DFT results

Crystal; Space group; Case; Functional; Remark; Result
wurtzite AlN; P63mc; As on Al's site, charge -2; r2SCAN; -; "N Bader charge (mean of 2 atoms, 2.0 Å from defect centre) -2.12 e; Bader charge of one N atom 2.5 Å from the defect center -2.32 e; Bader charge of one Al atom 2.6 Å from the defect center 2.40 e; Bader charge of one Al atom 2.7 Å from the defect center 2.40 e; Bader charge of one N atom 2.9 Å from the defect center -2.32 e; Al Bader charge (mean of 2 atoms, 2.9 Å from defect centre) 2.39 e"
beta-Si3N4; P63/m; O on N's site next to P on Si's site, charge -2, on the N site with 3 Si at 1.73 Å; r2SCAN; -; "N Bader charge (mean of 2 atoms, 4.2 Å from defect centre) -2.31 e; Bader charge of one N atom 4.3 Å from the defect center -2.32 e"
OH-terminated m-HfO2(-111) (terminal OH: 2.3 nm⁻², bridging OH: 2.3 nm⁻²); -; "N atom (in C6H18HfN3; bonded to 2 C and Hf) of reacted Hf(NMe2)4 (split into C6H18HfN3 (on Hf and O) and C2H7N (with H from the slab, with no bond to the surface)), areal coverage of 0.76 per square nanometer"; r²SCAN on r²SCAN+rVV10 geometries; other products may be lower; "ground-state QTAIM charge of N -1.29 e; atoms-in-molecules (AIM) charge on N with the core vacancy present and its charge counted -1.21 e; adsorbate Bader electron gain in the core-hole state (overstates charge transfer) 0.22"
TiN(001)/a-ZrO2/TiN(001) MIM structure with 5.2 added oxygen atoms per nm²; -; "N atom (bonded to 5 Ti at 2.12 to 2.15 Å and 1 Zr at 2.64 Å; in the electrode's outer plane) in a stack"; r2SCAN; one small model of the interface; ground-state QTAIM charge of N -1.73 e
α-cristobalite SiO2(101) with 4.9 single silanols per nm²; -; "N atom (in C6H21HfN3O4Ta; bonded to 2 C and Hf; one of 3 alike) of the adsorbed product of the step Ta-O-H* + Hf(NMe2)4 → Ta-O-Hf(NMe2)3* + HNMe2 (earlier: TaCl5 binds at O-H and loses Cl as HCl, then H2O replaces the grafted group's Cl with OH, releasing HCl (four times)), coverage 0.61 per nm²"; r²SCAN on r²SCAN+rVV10 geometries; the product may have lower forms; "ground-state QTAIM charge of N -1.31 e; atoms-in-molecules (AIM) charge on N with the core vacancy present and its charge counted -1.19 e; adsorbate Bader electron gain in the core-hole state (overstates charge transfer) 0.07; range of initial-state N 1s core-level shifts among like atoms (max − min) 0.09 eV"
O(2×2)/Ru(0001) surface with hcp-site O at 1/4 ML coverage; -; "N atom (bonded to 2 C and Zr; one of 2 alike) of intact adsorbed Zr(NMe2)4, areal coverage of 0.99 per square nanometer"; r²SCAN on r²SCAN+rVV10 geometries; -; ground-state QTAIM charge of N -1.26 e
pristine NiAl(110); -; N atom (bonded to H and 2 C, and to Al of the surface) of intact adsorbed HNEt2, areal coverage of 1.08 per square nanometer; r²SCAN on r²SCAN+rVV10 geometries; -; "ground-state QTAIM charge of N -1.31 e; atoms-in-molecules (AIM) charge on N with the core vacancy present and its charge counted -1.29 e; adsorbate Bader electron gain in the core-hole state (overstates charge transfer) 0.34"
adsorbate-free Mo (110) facet; -; N atom (bonded to 2 C, and to 2 Mo of the surface) of intact adsorbed imidazole, areal coverage of 0.89 per square nanometer; r²SCAN on r²SCAN+rVV10 geometries; -; "ground-state QTAIM charge of N -1.23 e; atoms-in-molecules (AIM) charge on N with the core vacancy present and its charge counted -1.19 e; adsorbate Bader electron gain in the core-hole state (overstates charge transfer) 0.80"
pristine RuAl(110); -; N atom (bonded to 2 H, and to 2 Ru of the surface) of intact adsorbed NH2, areal coverage of 1.00 per square nanometer; r²SCAN on r²SCAN+rVV10 geometries; -; "ground-state QTAIM charge of N -1.17 e; atoms-in-molecules (AIM) charge on N with the core vacancy present and its charge counted -1.27 e; adsorbate Bader electron gain in the core-hole state (overstates charge transfer) 0.60"
bare TiN(100); -; "surface N atom (bonded to 5 Ti, and to Hf of the adsorbate; 0.1 Å above the adsorbate-free surface's top heavy atom) beside intact adsorbed HfCl4, coverage 0.86 per nm²"; r²SCAN on r²SCAN+rVV10 geometries; -; "ground-state QTAIM charge of N -1.85 e; atoms-in-molecules (AIM) charge on N with the core vacancy present and its charge counted -1.53 e"
sinoite (disilicon dinitride oxide); -; O_N–N_O complex, net charge -2 e; r2SCAN; -; "Bader charge of one N atom 2.6 Å from the defect center -2.29 e; Bader charge of one N atom 2.7 Å from the defect center -2.30 e; Bader charge of one Si atom 2.8 Å from the defect center 3.11 e; Bader charge of one O atom 3.0 Å from the defect center -1.62 e; N Bader charge (mean of 3 atoms, 3.1 Å from defect centre) -2.29 e; Bader charge of one Si atom 3.2 Å from the defect center 3.12 e"
hydroxylated (0001) surface of α-Al2O3 with a bridging OH density of 15.3 nm⁻²; -; "N atom (in C6H16HfN2; bonded to 2 C and Hf; accepting an H bond from O; one of 2 alike) of the adsorbed product of the step O-H* + O-Hf(NEtMe)3* → (O)2Hf(NEtMe)2* + HNEtMe (earlier: Hf(NEtMe)4 binds at O-H and loses NEtMe as HNEtMe), areal coverage of 0.73 per square nanometer"; r²SCAN on r²SCAN+rVV10 geometries; the product may have lower forms; "ground-state QTAIM charge of N -1.31 e; atoms-in-molecules (AIM) charge on N with the core vacancy present and its charge counted -1.21 e; adsorbate Bader electron gain in the core-hole state (overstates charge transfer) 0.20"
m-phase HfO2(010) film between TiN(001) contacts with 7.5 added oxygen atoms per square nanometer; -; "N atom (bonded to 4 Ti at 1.91 to 2.18 Å; 0.3 Å into the electrode from the electrode's outer plane) in a stack"; r2SCAN; one small model of the interface; ground-state QTAIM charge of N -1.53 e
pristine MgO(100); -; N atom (bonded to 2 C and Hf) of intact adsorbed Hf(NMe2)4, areal coverage of 0.71 per square nanometer; r²SCAN on r²SCAN+rVV10 geometries; -; "ground-state QTAIM charge of N -1.30 e; atoms-in-molecules (AIM) charge on N with the core vacancy present and its charge counted -1.20 e; adsorbate Bader electron gain in the core-hole state (overstates charge transfer) 0.15"
SiC (carborundum); P6_3mc; one N atom in place of Si at a (4,4) stacking fault (quadruple Shockley type) on the (0001) plane, 4H stacking, Zhdanov indices ordered towards the Si face, total charge +1 e; r²SCAN (VASP); -; "Bader charge of N at the site nearest the fault plane -0.6 e; d_min(N–C) at the site closest to the fault plane 1.682 Å; distance of the N atom from its nominal position when occupying the site nearest the fault plane 0.01 Å; Bader charge of N far from the fault -0.6 e; smallest nitrogen–carbon separation well away from the fault 1.679 Å; off-center displacement of N far from the fault 0.00 Å"
TaN(001)/a-HfO2/TaN(001) MIM structure with 4.8 added oxygen atoms per nm²; -; "N atom (bonded to 5 Ta at 2.11 to 2.33 Å; in the electrode's outer plane) in a stack"; r2SCAN; "one small model of the interface; the stack has a lower, rebuilt form"; ground-state QTAIM charge of N -1.79 e
gaseous pentakis(dimethylamido)tantalum (Ta(NMe2)5); -; "N atom (bonded to 2 C and Ta; N-C 1.45 Å, N-Ta 1.98 Å), single molecule in vacuum"; r²SCAN on r²SCAN+rVV10 geometries; -; "ground-state QTAIM charge of N -1.29 e; atoms-in-molecules (AIM) charge on N with the core vacancy present and its charge counted -1.19 e"
amorphous Al2O3 capacitor with TiN(001) electrodes; -; "N atom (bonded to 6 Ti at 2.11 to 2.13 Å; 4.2 Å into the electrode from the electrode's outer plane) in a stack"; r2SCAN; "one small model of the interface; the stack has a lower, rebuilt form"; ground-state QTAIM charge of N -1.82 e
wurtzite gallium(III) nitride; P6_3mc; point defect Ta_Ga, charge +2, atom: N with 1 Ta at 1.95 Å and 3 Ga at 2.03 Å, 1.9 Å from the defect; r2SCAN; -; "N Bader charge q (ground state) -1.59 e; defect-induced change in the Bader charge on nitrogen 0.02 e"
adsorbate-free Co (0001) facet; -; "N atom (in N2; bonded to N, and to Co of the surface) of reacted N2O (split into N2 (on Co) and O (on Co)), areal coverage of 1.19 per square nanometer"; r²SCAN on r²SCAN+rVV10 geometries; other products may be lower; "ground-state QTAIM charge of N -0.52 e; atoms-in-molecules (AIM) charge on N with the core vacancy present and its charge counted -0.85 e; adsorbate Bader electron gain in the core-hole state (overstates charge transfer) 0.98"
bare W(110); -; "N atom (in C8H23HfN4; bonded to 2 C and Hf) of reacted Hf(NMe2)4 (split into C8H23HfN4 (on W) and H (on W)), coverage 0.88 per nm²"; r²SCAN on r²SCAN+rVV10 geometries; other products may be lower; ground-state QTAIM charge of N -1.29 e
gaseous nitrous oxide (N2O); -; N atom (bonded to N and O), isolated molecule; r²SCAN on r²SCAN+rVV10 geometries; -; "ground-state QTAIM charge of N -0.03 e; atoms-in-molecules (AIM) charge on N with the core vacancy present and its charge counted -0.32 e"
orthorhombic Hf0.5Zr0.5O2 thin film between (111)-oriented TiN electrodes, with 5.6 additional oxygen atoms per square nanometer; -; "N atom (bonded to 6 Ti at 2.04 to 2.10 Å; 3.0 Å from the defect's centre; 1.1 Å into the electrode from the electrode's outer plane that the polarization points towards) at O on N's site (1.1 Å into the electrode from the electrode's outer plane that the polarization points towards) in a stack"; r2SCAN; "one small model of the interface; the oxide has a head-to-head domain wall"; ground-state QTAIM charge of N -1.93 e
p(2×2) asymmetric-dimer reconstruction of clean Si(100); -; "N atom (bonded to 2 C and Zr, and to Si of the surface; one of 2 alike) of intact adsorbed ZrCp(NMe2)3, areal coverage of 0.85 per square nanometer"; r²SCAN on r²SCAN+rVV10 geometries; partly dissociated, with a bond stretched by over 18%; "ground-state QTAIM charge of N -1.47 e; atoms-in-molecules (AIM) charge on N with the core vacancy present and its charge counted -1.32 e; adsorbate Bader electron gain in the core-hole state (overstates charge transfer) 0.22; range of initial-state N 1s core-level shifts among like atoms (max − min) 0.09 eV"
anatase TiO2(001) hydroxylated to 4.7 terminal OH groups/nm²; -; "N atom (in C11H24HfN3; bonded to 2 C and Hf; N-C 1.45 Å, N-Hf 2.08 Å) of reacted HfCp(NMe2)3 (turned into C11H24HfN3 (with H from the slab, on O)), areal coverage of 0.78 per square nanometer"; r²SCAN on r²SCAN+rVV10 geometries; "the real surface's full reconstruction is left out; other products may be lower"; "ground-state QTAIM charge of N -1.29 e; atoms-in-molecules (AIM) charge on N with the core vacancy present and its charge counted -1.20 e; adsorbate Bader electron gain in the core-hole state (overstates charge transfer) 0.11"
adsorbate-free Cu (111) facet; -; "N atom (in FN; bonded to F, and to 3 Cu of the surface) of reacted NF3 (split into FN (on Cu) and 2 × F (on Cu)), areal coverage of 1.14 per square nanometer"; r²SCAN on r²SCAN+rVV10 geometries; other products may be lower; "ground-state QTAIM charge of N -0.45 e; atoms-in-molecules (AIM) charge on N with the core vacancy present and its charge counted -0.55 e; adsorbate Bader electron gain in the core-hole state (overstates charge transfer) 0.97"
Ni3Si; Pm-3m; N trapped at a vacancy of Si, N next to 1 Si and 4 Ni; r2SCAN; -; "q_Bader(N) -1.42 e; Bader atomic volume of nitrogen 9.2 Å3"
amorphous InGaZnO4 with a surface OH density of 6.9 nm⁻²; -; N atom (bonded to 2 C and Si) of intact adsorbed SiH(NMe2)3, areal coverage of 0.86 per square nanometer; r²SCAN on r²SCAN+rVV10 geometries; "one small patch, and a learned potential made the glass; the surface is metastable, as it has a lower form; at best metastable, as a reacted form is lower"; "ground-state QTAIM charge of N -1.49 e; atoms-in-molecules (AIM) charge on N with the core vacancy present and its charge counted -1.31 e; adsorbate Bader electron gain in the core-hole state (overstates charge transfer) 0.12"
clean NiSi(010) slab (Miller indices referred to the Pnma cell with b shortest); -; N atom (bonded to N) of intact adsorbed N2, areal coverage of 0.89 per square nanometer; r²SCAN on r²SCAN+rVV10 geometries; "the thin slab distorts; the surface is metastable, as it has a lower form"; "ground-state QTAIM charge of N 0.18 e; atoms-in-molecules (AIM) charge on N with the core vacancy present and its charge counted -0.63 e; adsorbate Bader electron gain in the core-hole state (overstates charge transfer) 0.99"
adsorbate-free Ir (111) facet; -; "N atom (in C6H18N3Sn; bonded to 2 C and Sn) of reacted Sn(NMe2)4 (split into C6H18N3Sn (on Ir) and C2H6N (on Ir)), areal coverage of 0.98 per square nanometer"; r²SCAN on r²SCAN+rVV10 geometries; "other products may be lower; the hole is probably overscreened in this small cell; a charge-transfer final state, so the main line may lie higher"; "atoms-in-molecules (AIM) charge on N with the core vacancy present and its charge counted -1.17 e; adsorbate Bader electron gain in the core-hole state (overstates charge transfer) 0.80"
AlIr; Pm-3m; point defect N_i, minimum-energy nitrogen site excluding zero-point vibrations, neighbors: 4 Al, 2 Ir; r2SCAN; the real crystal is probably full of vacancies, unlike this ideal one; "q_Bader(N) -1.79 e; Bader atomic volume of nitrogen 10.0 Å3"
c-boron nitride; -; point defect H_i, charge -1, atom: N with 4 B at 1.51 to 1.98 Å, 3.2 Å from the defect; r2SCAN; -; "N Bader charge q (ground state) -2.15 e; defect-induced change in the Bader charge on nitrogen 0.04 e"